DFT results

B2GP-PLYP-D3(BJ)//ωB97X-D3(BJ) run on Cl⁺ fragment ion production via e⁻ + HfCl3 → HfCl2 + Cl⁺ + 2e⁻ in the gas phase (remark: not checked against measurements; spin-contaminated) finished: thermochemical onset at 0 K = 18.10 eV
r²SCAN-D4//ωB97X-D3(BJ) run on gas-phase dissociative electron attachment e⁻ + GeMe(SiH3) → Ge(SiH3)⁻ + CH3 (remark: not checked against measurements) finished: thermochemical onset at 0 K = 0.63 eV
r²SCAN-D4//ωB97X-D3(BJ) run on the gas-phase dissociative electron attachment e⁻ + Ru(CO)4(NH3) → Ru(CO)3(NH3)⁻ + CO (remark: not checked against measurements) finished: thermochemical onset at 0 K = 0.54 eV
r²SCAN-D4//ωB97X-D3(BJ) run on gas-phase dissociative ionization e⁻ + Hf(tBu)Cl3 → Hf(tBu)Cl2⁺ (rearranged) + Cl + 2 e⁻ (remark: not checked against measurements) finished: thermochemical onset at 0 K = 11.89 eV
PBE0-D3(BJ)//ωB97X-D3(BJ) run on SH⁻ formation from AlH(SH) by gas-phase DEA with loss of neutral AlH (remark: not checked against measurements) finished: thermochemical onset at 0 K = 0.58 eV
B2GP-PLYP-D3(BJ)//ωB97X-D3(BJ) run on gas-phase dissociative ionization e⁻ + GaMe3(OMe2) → GaMe3 + Me2O⁺ + 2 e⁻ (remark: not checked against measurements) finished: thermochemical onset at 0 K = 10.39 eV
r²SCAN-D4//ωB97X-D3(BJ) run on the gas-phase dissociative ionization e⁻ + SnH3(SMe) → SnH3 + SMe⁺ + 2 e⁻ (remark: not checked against measurements) finished: thermochemical onset at 0 K = 11.84 eV
r²SCAN-D4//ωB97X-D3(BJ) run on gas-phase dissociative ionization e⁻ + SiMe2(NMe2)2 → SiMe2(NMe2) + NMe2⁺ + 2 e⁻ (remark: not checked against measurements; a ground state's spin is unsure; the ion is taken intact, though it has a lower isomer) finished: thermochemical onset at 0 K = 12.33 eV
ωB97M-V//ωB97X-D3(BJ) run on S⁺ fragment ion production via e⁻ + SbS2 → SbS + S⁺ + 2e⁻ in the gas phase (remark: not checked against measurements) finished: thermochemical onset at 0 K = 12.72 eV
PBE0-D3(BJ)//ωB97X-D3(BJ) run on the gas-phase dissociative electron attachment e⁻ + MoCl3(NEt2) → MoCl2(NEt2) + Cl⁻ (remark: not checked against measurements) finished: thermochemical onset at 0 K = -0.10 eV
PBE0-D3(BJ)//ωB97X-D3(BJ) run on electron-attachment-induced cleavage of vapor-phase CHI3 into neutral CHI2 and the atomic iodine anion (remark: not checked against measurements) finished: thermochemical onset at 0 K = -1.12 eV
r²SCAN-D4//ωB97X-D3(BJ) run on gas-phase electron–TiI2 collision process yielding the TiI⁺ fragment ion, a neutral I atom and 2 free electrons (remark: not checked against measurements; includes a large, rough spin-orbit shift) finished: thermochemical onset at 0 K = 10.46 eV